Simulation summary

Crystal  Symmetry  Method  Result
Sr(PF6)F  P-1  r2SCAN meta-GGA  C<sub>45</sub> 0.7 GPa; C<sub>46</sub> 2.3 GPa; C<sub>56</sub> 5.1 GPa
monoclinic Y<sub>2</sub>AuSi<sub>2</sub>  C2/m, monoclinic  r2SCAN meta-GGA  C<sub>11</sub> 174 GPa; C<sub>12</sub> 75.5 GPa; C<sub>13</sub> 55.0 GPa; C<sub>22</sub> 184 GPa; C<sub>23</sub> 58.4 GPa; C<sub>33</sub> 179 GPa
tetragonal FePd<sub>5</sub>Zn<sub>4</sub>  P4/mmm, tetragonal  r2SCAN meta-GGA  C<sub>11</sub> 214 GPa; C<sub>12</sub> 101 GPa; C<sub>13</sub> 149 GPa; C<sub>33</sub> 192 GPa; C<sub>44</sub> 87.5 GPa; C<sub>66</sub> 57.2 GPa
trigonal VMoP<sub>2</sub>  P-3m1, trigonal  r2SCAN meta-GGA  C<sub>11</sub> 313 GPa; C<sub>12</sub> 101 GPa; C<sub>13</sub> 151 GPa; C<sub>33</sub> 453 GPa; C<sub>44</sub> 230 GPa; C<sub>14</sub> 4.4 GPa
orthorhombic strontium zinc oxysulfide  Pnma, orthorhombic  r2SCAN meta-GGA  C<sub>44</sub> 42.9 GPa; C<sub>55</sub> 28.6 GPa; C<sub>66</sub> 20.2 GPa
orthorhombic ScMgAgSn  Pmmm, orthorhombic  r2SCAN meta-GGA  C<sub>11</sub> 112 GPa; C<sub>12</sub> 68.6 GPa; C<sub>13</sub> 55.2 GPa; C<sub>22</sub> 121 GPa; C<sub>23</sub> 40.2 GPa; C<sub>33</sub> 95.1 GPa
tetragonal TiRu<sub>5</sub>Si<sub>4</sub>  P4/mmm, tetragonal  r2SCAN meta-GGA  C<sub>11</sub> 496 GPa; C<sub>12</sub> 129 GPa; C<sub>13</sub> 177 GPa; C<sub>33</sub> 462 GPa; C<sub>44</sub> 79.2 GPa; C<sub>66</sub> 97.3 GPa
orthorhombic Eu<sub>3</sub>Ge<sub>5</sub>  Cmcm, orthorhombic  r2SCAN meta-GGA  C<sub>11</sub> 105 GPa; C<sub>12</sub> 28.6 GPa; C<sub>13</sub> 19.7 GPa; C<sub>22</sub> 95.1 GPa; C<sub>23</sub> 25.0 GPa; C<sub>33</sub> 119 GPa
monoclinic Ti<sub>2</sub>Pd<sub>2</sub>Zn<sub>3</sub>  C2/m, monoclinic  r2SCAN meta-GGA  C<sub>11</sub> 221 GPa; C<sub>12</sub> 108 GPa; C<sub>13</sub> 57.9 GPa; C<sub>22</sub> 260 GPa; C<sub>23</sub> 70.8 GPa; C<sub>33</sub> 205 GPa
orthorhombic Ho<sub>3</sub>Ir  Pnma, orthorhombic  r2SCAN meta-GGA  C<sub>11</sub> 109 GPa; C<sub>12</sub> 50.5 GPa; C<sub>13</sub> 57.8 GPa; C<sub>22</sub> 78.2 GPa; C<sub>23</sub> 55.9 GPa; C<sub>33</sub> 96.4 GPa
orthorhombic chromium tetraboride  Immm, orthorhombic  r2SCAN meta-GGA  C<sub>11</sub> 509 GPa; C<sub>12</sub> 117 GPa; C<sub>13</sub> 99.2 GPa; C<sub>22</sub> 615 GPa; C<sub>23</sub> 56.5 GPa; C<sub>33</sub> 987 GPa
Rh2ZnIn2  Immm  r2SCAN meta-GGA  C<sub>11</sub> 198 GPa; C<sub>12</sub> 120 GPa; C<sub>13</sub> 105 GPa; C<sub>22</sub> 242 GPa; C<sub>23</sub> 88.1 GPa; C<sub>33</sub> 189 GPa
orthorhombic Tb<sub>3</sub>Cu<sub>4</sub>Ge<sub>4</sub>  Immm, orthorhombic  r2SCAN meta-GGA  C<sub>44</sub> 65.8 GPa; C<sub>55</sub> 72.6 GPa; C<sub>66</sub> 91.0 GPa
orthorhombic U<sub>2</sub>SiO<sub>8</sub>·2H<sub>2</sub>O  Fddd, orthorhombic  r2SCAN meta-GGA  C<sub>11</sub> 77.8 GPa; C<sub>12</sub> 47.1 GPa; C<sub>13</sub> 32.8 GPa; C<sub>22</sub> 115 GPa; C<sub>23</sub> 44.1 GPa; C<sub>33</sub> 124 GPa
Li9Al4  C2/m  r2SCAN meta-GGA  C<sub>46</sub> 5.2 GPa
tetragonal ordered Mg<sub>0.25</sub>Hg<sub>0.25</sub>Cd<sub>0.5</sub>Se  I-42m, tetragonal  r2SCAN+rVV10  C<sub>11</sub> 62.9 GPa; C<sub>12</sub> 47.2 GPa; C<sub>13</sub> 47.4 GPa; C<sub>33</sub> 64.1 GPa; C<sub>44</sub> 21.8 GPa; C<sub>66</sub> 21.8 GPa